DFT results

Lu3LaS4F4 (Imm2, #44) by DFT (LDA) (remark: doubtful: it includes the strain energy of another functional's geometry) => enthalpy of mixing ΔH_mix from the P63/mmc end members LaSF and LuSF 20.20 meV atom⁻¹
LaLuS2F2 (C2/m) by r2SCAN-L (remark: doubtful: the cell and its end members may not have kept one structure) => enthalpy of mixing ΔH_mix from the P63/mmc end members LaSF and LuSF 21.87 meV atom⁻¹